DFT results

[PW91] trigonal BGaInP3(11-20) slab in P3m1, no. 156, 5.6 Å thin film (remark: doubtful: it includes the strain energy of another functional's geometry): surface energy per unit area = 0.43 J/m2